Ge(100)-(2×1):H (one H on each dimer atom) with 0.8 H per nm² replaced by F, reaction H(surface) + 1/2 F2(g) → F(surface) + 1/2 H2(g), 1.28 nm² cell; HSE06//r2SCAN+rVV10 (remark: r2SCAN+rVV10 missed its lab check on metals); mean reaction energy between zero coverage and this coverage: -3.11 eV